Task: estimate the RPBE//r2SCAN+rVV10 result for the reaction OH* + H* → O* + H2(g) (elimination from an adsorbed fragment; the group's H leaves with the other site's H) at two bonded surface atoms (In-OH and N-H) on otherwise clean InN(101̄0) surface (A = 1.61 nm² per surface cell) (remark: not checked against measurements; the path's product lies well above the lowest; the surface rearranged as it relaxed).
Answer: ΔE_rxn (separated products) 4.48 eV

Q: What does optB88-vdW//rev-vdW-DF2 give for the reaction cyclo[C(CHCH₂)CCHCHCH]* → cyclo[C(CHCH₂)CCCHCH]* + H* on Al-terminated NiAl(100) (remark: not checked against measurements)?
A: The energy change of the surface reaction, each species adsorbed on its own is -0.07 eV.

Task: estimate the r2SCAN+rVV10 result for the etch step (*N)SiF3 + H(g) → *NH + SiF3(g) (H• breaking the last Si-N back bond, from the N side; once the site has reacted with 2 HF) on β-Si₃N₄(0001) surface with 6.0 F atoms and 6.0 NH groups per nm² (simulation cell of 1.50 nm²) (remark: not checked against measurements).
Answer: relative energy of the separated products (separated reactants = 0) 0.25 eV

Q: What does r2SCAN+rVV10//rev-vdW-DF2 give for the Si₂H₆* → 2 SiH₃* step on MoSi₂(112) (tetragonal, Si-terminated) at an Cl precoverage of 4.8 atoms per nm² (in-plane cell area 1.24 nm²) (remark: not checked against measurements; the surface itself rearranges; the layer rearranges into a higher form than its reference, and a lower one may exist)?
A: The energy change of the surface reaction, each species adsorbed on its own is -0.50 eV.

Q: What does RPBE//rev-vdW-DF2 give for the reaction CCHCHCHCHC* → 2 CHCHC* on Si-terminated Mo5Si3(110) (remark: not checked against measurements)?
A: The energy change of the surface reaction, each species adsorbed on its own is 0.68 eV.

Task: estimate the r2SCAN+rVV10 result for the reaction WCl4* → WCl3* + Cl* (further dissociation; following WCl5 → WCl4* + Cl*; the grafted W is bonded to four Rh of the surface) on bare Rh(111) (0.99 nm² cell) (remark: not checked against measurements; r2SCAN+rVV10's magnetism here may be an artefact).
Answer: energy of reaction to the product, lowest-energy site found -0.26 eV

Q: What does rev-vdW-DF2 give for the elementary step CH₃CH₂CH₂* + * → CH₃CHCH₂* + H* on Pt(111) (remark: not checked against measurements)?
A: The energy change of the surface reaction, each species adsorbed on its own is -0.37 eV.

Task: estimate the rev-vdW-DF2 result for H₂(ads) + Cl(ads) → HCl(ads) + H(ads) on Al/Ru-terminated RuAl(110) (remark: not checked against measurements).
Answer: energy change of the surface reaction, each species adsorbed on its own 1.14 eV

Task: estimate the rev-vdW-DF2//r2SCAN+rVV10 result for the reaction OH* → O* + H* (decomposition of an adsorbed fragment; the group's H moves to a surface N atom that is three or more bonds from its site, and its O atom bonds to a surface Al atom that is two bonds from its site) at two bonded surface atoms (Al-OH and N-H) on otherwise clean AlN(10-10) (1.23 nm² cell) (remark: not checked against measurements).
Answer: ΔE 0.10 eV

Task: estimate the rev-vdW-DF2 on r2SCAN+rVV10 geometries result for the reaction Al-O + NH3 → Al-NH2 + H-O of one molecule with one Al-O bond in Al₂SiO₅ (amorphous) (for one representative 1.8 Å Al–O bond, attacked Al coordinated by 4 O, leaving O by 3 Al, at 123° and 127° to the breaking bond) (remark: the same calculation in r2SCAN+rVV10 missed its lab check on reaction energies; a learned potential made the glass; other bonds change too; the search is unsure in glasses with a metal; the attacked bond doesn't fully break).
Answer: reaction energy relative to the gas-phase molecule and the pristine glass (negative = exothermic) 2.33 eV

Task: estimate the r2SCAN+rVV10 result for the reaction Sb(CH3)3(g) → Sb(CH3)2* + CH3* (dissociative adsorption; Sb(CH3)2 goes to the Si rest atom and CH3 to the Si adatom) at an adatom and the nearest rest atom (bare Si and bare Si) on clean Si(111)-(2×2) with adatoms (A = 1.54 nm² per surface cell) (remark: not checked against measurements).
Answer: overall reaction energy, from the separated reactants to the product -2.60 eV

Task: estimate the r2SCAN+rVV10//rev-vdW-DF2 result for the reaction Ru(PF₃)₂* → Ru(PF₃)* + PF₃* on Ru/Si-terminated CsCl-type RuSi(110) precovered with 14.4 Si per nm² (in-plane cell area 0.97 nm²) (remark: this method puts whole depositions too far uphill; the surface itself rearranges; the layer rearranges into a higher form than its reference, and a lower one may exist; an adsorbed state may be short-lived).
Answer: energy change of the surface reaction, each species adsorbed on its own 0.47 eV